First-principles data

[PET-OMat-S (machine-learned potential)] ZrTi₂N₃ in Immm: V/N = 10.5 Å^3/atom
[PET-OMAD-S (machine-learned potential)] Ni6GeSi in P4/mmm, -3% biaxial strain in the (001) plane: V/N = 10.3 Å^3/atom